formula  space group  case  method  remark  result
ordered WSe0.5Te1.5  P-6m2  neutral Se-on-Te antisite (Se_Te) (site 2 of 3), 48-atom host supercell  r²SCAN+rVV10  -  average outward displacement of the defect's nearest neighbors -0.051 Å; maximum atomic displacement in the host lattice 0.051 Å
ordered Ga0.5Al0.5Bi  R3m  -  DFT-LDA  -  theoretical electronic band gap 0.00 eV
ordered Mg0.8Zn0.2Se(100) surface  I-4m2  4.1-Å-thick slab  DFT (PBEsol)  -  theoretical minimum vertical band gap 2.694 eV
PdFeTe4  P2/m  -  TM  -  density of states N(E) averaged over approximately E_F ± 0.4 eV 0.667 states/eV per atom; spin polarisation near the Fermi level -27.19 %; largest on-site spin moment 0.611 μB
Co3Zn  P-6m2  (11-20) surface, 6.3 Å film  DFT (PBEsol)  -  vacuum work function 4.40 eV
TaCo2NiSi5  P3m1  (11-20) surface, 3.8 Å film  DFT (PBEsol)  doubtful  density of states N(E) averaged over approximately E_F ± 0.2 eV 0.487 states/eV per atom
copper indium telluride  I-42d  In-site Zr (Zr_In), on 1 of 10 sublattice sites  r2SCAN meta-GGA  -  substitution energy E_sub -0.04 eV
CoRuCaSi2(100) surface  I-4m2  12.0-Å-thick slab  MS-B86bl  -  theoretical electronic band gap 0.00 eV